Calculated properties

Task: estimate the rev-vdW-DF2//r2SCAN+rVV10 result for the reaction BH3(g) → BH2* + H* (dissociative adsorption) at neighbouring atoms of two dimers in one row (bare Ge and bare Ge) on bare Si(001)-2×1 surface (2.36 nm² surface cell) (remark: r2SCAN+rVV10 missed its lab check on barriers; a higher saddle may lie on the way).
Answer: activation barrier (from the adsorbed state) 1.01 eV, transition-state energy (relative to the separated reactants) -0.62 eV and reverse barrier 0.25 eV

Q: What does RPBE//r2SCAN+rVV10 give for the reaction N-H* + HfCl4 → N-HfCl3* + HCl (first ligand exchange) on θ-TaN(0001), with a full layer of NH in the places of the next N (0.89 nm² cell) (remark: r2SCAN+rVV10 missed its lab check on barriers; its electronic state is in doubt)?
A: The activation barrier (from the adsorbed state) is 0.46 eV, the transition-state energy (relative to the separated reactants) is 1.08 eV, the reverse barrier (from the adsorbed products) is 0.81 eV and the overall barrier (largest rise from any state to a later one, desorption included) is 1.08 eV.

Task: estimate the HSE06-D3(BJ)//r2SCAN+rVV10 result for the etch step (*Ge)2(*GeH)GeF + HCl(g) → (*Ge)2GeClF + *GeH2 (HCl breaking the Ge-Ge dimer bond) on Ge(100)-(2×1), with one H on each dimer atom (1.28 nm² cell) (remark: r2SCAN+rVV10 missed its lab check on barriers).
Answer: activation barrier (from the adsorbed state) 1.51 eV, transition-state energy (relative to the separated reactants) 1.16 eV and reverse barrier 1.91 eV

Task: estimate the HSE06-D3(BJ)//r2SCAN+rVV10 result for the reaction N-H* + Ru(chd)(CO)3 → N-Ru(CO)3(chd·H)* (with further changes of bonds; Ru(chd)(CO)3 = tricarbonyl(1,3-cyclohexadiene)ruthenium) on AlN(0001) with 0.75 ML NH2 + 0.25 ML NH3 on the surface Al atoms (1.00 nm² supercell) (remark: r2SCAN+rVV10 missed its lab check on barriers; the polar slab has an unscreened field).
Answer: activation barrier (from the adsorbed state) 2.77 eV and transition-state energy (relative to the separated reactants) 2.14 eV

Q: What does r2SCAN+rVV10 give for the etch step *MoI2 + *I → MoI3(g) (the Mo is an adatom, and takes I from the terrace) on Mo(110) with 0.9 I per nm² on its terrace (1.12 nm² cell) (remark: not checked against measurements)?
A: The activation barrier is 0.37 eV and the reverse barrier (from the adsorbed products) is 0.03 eV.

Q: What does rev-vdW-DF2//r2SCAN+rVV10 give for the reaction PH3(g) → PH2* + H* (dissociative adsorption) at neighbouring atoms of two dimers in one row (bare Si and bare Si) on otherwise H-covered Si(001) with a (2×1) reconstruction (2.36 nm² surface cell) (remark: r2SCAN+rVV10 missed its lab check on barriers)?
A: The activation barrier (from the adsorbed state) is 0.07 eV, the transition-state energy (relative to the separated reactants) is -0.98 eV and the reverse barrier is 1.57 eV.

Q: What does HSE06-D3(BJ)//r2SCAN+rVV10 give for the reaction O-H* + Hf(MeCp)2Me2 → O-Hf(MeCp)2Me* + CH4 (Hf(MeCp)2Me2 = dimethylbis(methylcyclopentadienyl)hafnium) on amorphous HfO2 surface with an OH density of 6.7 nm⁻² (1.19 nm² supercell) (remark: r2SCAN+rVV10 missed its lab check on barriers; a higher saddle may lie on the way; an approximate top, which may be no true saddle; crowded by its periodic images; one patch of a glass that a learned potential made)?
A: The activation barrier (from the adsorbed state) is 1.08 eV.

Q: What does ωB97M-V//r2SCAN+rVV10 give for the reaction O-[C4H12NSi]* + Hf(OtBu)4 → O-Hf(OtBu)3* + [C4H12NSi]OtBu (Hf(OtBu)4 = tetrakis(tert-butoxo)hafnium) at a full inhibitor layer of bis(dimethylamino)dimethylsilane (bound by SiMe2(NMe2)2 + H* → SiC4H12N* + C2H7N; 2.1 per nm²), less one molecule per cell, on amorphous SiO2 surface with an OH density of 4.1 nm⁻² (1.45 nm² supercell) (remark: not checked against measurements; crowded by its periodic images; from a constrained structure, not a true saddle; one patch of a glass that a learned potential made; the reference layer relaxed to a lower form; the slab has a lower form)?
A: The activation barrier (from the adsorbed state) is 1.76 eV.

Q: What does rev-vdW-DF2//r2SCAN+rVV10 give for the reaction Be (adatom) + In (top layer) → Be (top layer) + In (adatom) (an adatom's exchange into the top layer) on InP(110) clean surface (1.47 nm² surface cell) (remark: not checked against measurements)?
A: The activation barrier is 0.30 eV and the reverse barrier is 1.72 eV.

Q: What does PBE0-D3(BJ) on r2SCAN+rVV10 geometries give for the reaction Si-O + H2O → Si-OH + H-O of one molecule with one Si-O bond in a-CaMgSi2O6 (one site chosen for a low-lying TS, d(Si–O) = 1.7 Å, ∠Si–O–Si = 126°, 5 O on the attacked Si, 2 Si on the leaving O) (remark: barely checked against measurements; a learned potential made the glass; other bonds change too; probably about 0.2 eV too low, to judge by coupled cluster on molecules; the search is unsure in glasses with a metal; includes the molecule's move from another atom, where it may react more easily)?
A: The activation barrier (from the molecule's lowest state beside the bond) is 0.43 eV.

Task: estimate the r2SCAN+rVV10 result for the reaction RuCp2 → C10H9Ru* + H* (by C-H scission, with the H going to the surface's N; RuCp2 = bis(cyclopentadienyl)ruthenium) at a full inhibitor layer of bis(dimethylamino)dimethylsilane (bound by SiMe2(NMe2)2 → SiC4H12N* + C2H6N*; 1.1 per nm²) on clean TiN(100) surface (1.78 nm² supercell) (remark: not checked against measurements; its electronic state is in doubt).
Answer: activation barrier (from the adsorbed state) 1.54 eV

Q: What does RPBE//r2SCAN+rVV10 give for the reaction Hf(NMe2)4 → C8H23HfN4* + H* (by C-H scission; Hf(NMe2)4 = tetrakis(dimethylamido)hafnium) on clean (111) face of CoSi2 exposing a Si-Co-Si triple layer (1.10 nm² supercell) (remark: r2SCAN+rVV10 missed its lab check on barriers)?
A: The activation barrier (from the adsorbed state) is 1.35 eV and the transition-state energy (relative to the separated reactants) is 1.27 eV.